Simulation summary

Task: estimate the PBEsol ΔSCF on r²SCAN+rVV10 geometries result for a C atom (in C3H9Si; bonded to 3 H and Si; C-Si 1.90 Å) of reacted SiMe3Cl (split into C3H9Si (on O) and Cl (on Hf)) on bare amorphous HfO2 substrate (surface coverage 0.84 nm⁻²) (remark: not checked against measurements; one small patch, and a learned potential made the glass; other products may be lower).
Answer: C 1s binding energy shift relative to C bonded to 3 H and one Si in gas-phase SiMe3Cl -0.64 eV

Task: estimate the LAK on r²SCAN geometries result for Se-doped InSb (F-43m, 4.5×10²⁰ cm⁻³, 3.12% of Sb sites substituted) (ordered neutral dopants, r2SCAN+rVV10 lattice parameters of the pristine host, spin-orbit coupling neglected) (remark: not checked against measurements).
Answer: host-core-aligned shift of the valence band maximum (VBM) with doping -0.066 eV, Bloch spectral weight of the VB edge 97 %, Se character of the VBM 1.0 %, shift of the conduction band minimum on doping, referenced to the host atomic cores -0.180 eV, band-unfolding weight of the CBM state 88 % and projection of the CBM state onto Se 2.1 %

Q: What does HSE06 on r²SCAN geometries give for an O atom (bonded to 2 In and 1 Ga; 3.22 Å from the defect) at an O vacancy with one H 2.6 Å away (charge -1; as H on metal; the missing O was bonded to 1 In and 2 Ga; the metals nearest to the vacant site are Ga at 1.4 Å, In at 1.9 Å, Ga at 2.1 Å, Zn at 3.1 Å and Ga at 3.4 Å) in amorphous 1:4:1 indium-gallium-zinc oxide (remark: such values missed their lab check; a learned potential made the glass; metals trap two of the electrons, and in HSE06 such forms are almost never as stable as charge +1)?
A: The ¹⁷O quadrupolar coupling constant C_Q is 5.26 MHz.

Q: What does HISS give for a potassium interstitial adjacent to carbon on the oxygen site in alpha-quartz SiO2 (P3221) (net magnetization 0 μB (q = +3), 1 μB (q = +2)) (remark: it has rearranged away from the named sites; the same atoms are lower as another defect; the pair isn't bound at some charges; an unsure charge correction; one vibration describes it poorly; such barriers missed their lab check, and real ones can be far lower)?
A: The classical barrier for hole capture at charge state +2 (configuration-coordinate diagram) is 0.17 eV and the Eb (Marcus), hole capture, q = +2 is 0.10 eV.

Q: What does PBEsol on r²SCAN geometries give for zinc on the nitrogen site in Ta4N5 (tantalum nitride) (I4/m) (lowest-energy inequivalent site, rich limits bounded by the elemental phases or spontaneous vacancy formation, competing compounds not considered) (remark: not checked against measurements)?
A: The Zn impurity formation energy in the Ta-rich limit, referenced to bulk Zn is 1.75 eV and the Zn impurity formation energy in the N-rich limit, referenced to bulk Zn is 4.02 eV.

Q: What does HISS give for an Al vacancy near the interface of pseudomorphic Al0.5Ga0.5N on GaN(0001) (GaN (000-1) N-face against Al0.5Ga0.5N, interface 2, 6.0 Å into Al0.5Ga0.5N, site bonded to 4 N) (remark: one site in one model; the defect moves or rebonds away from this site; not converged with the cell's size; a broken-symmetry spin state; the same calculation in HSE06 missed its lab check)?
A: The Hubbard U of the defect level, U_eff, with q = +2 as the middle charge state is -0.86 eV.

Task: estimate the PBEsol on HSE06 geometries result for manganese on the magnesium site in periclase (MgO) (charge +2, spin 3/2, about Oh symmetry, nucleus: Mn with 6 O at 1.93 Å, part of the defect and with the most spin) (remark: transition-metal guests' couplings missed their lab check; the orbital term is left out, and may be large).
Answer: ⁵⁵Mn isotropic hyperfine coupling constant -119 MHz and dipolar part T of the ⁵⁵Mn hyperfine interaction (A∥ = a_iso + 2T) 0.00 MHz

Q: What does RPBE give for a single Rh adatom at a B step (with a triangular microfacet) of Pt(111) (remark: functionals disagree on its spin)?
A: The E(step foot) − E(terrace) is -0.637 eV.